Calculated properties

With DFT-HSE06, we obtain for In4SnO8 in C2/m a formation energy of -1.6 eV/atom.
Calculations on SrGe₂Br₃Cl₃ in Cm with PET-MAD-S 1.6 (machine-learned potential) (remark: doubtful: it includes the strain energy of another functional's geometry) yield a formation energy of -1.4 eV/atom.
With rev-vdW-DF2, we obtain for Na₂Tl₃Br₅ in C2/m (remark: doubtful: it includes the strain energy of another functional's geometry) a formation energy of -1.4 eV/atom.
With PET-MAD-S 1.6+D3(BJ) (machine-learned potential), we obtain for NaScH₄ in Cmcm (remark: doubtful: it relaxed to a cell whose proportions differ from the given one's by over 8%) a formation energy of -0.3 eV/atom.